Cd3HgSSe3 (Pm) | r²SCAN+rVV10 | ΔH$_{mix}$ relative to Cd$_{4}$SSe$_{3}$ (Pm) and Hg$_{4}$SSe$_{3}$ (Pm) 7.481 meV per atom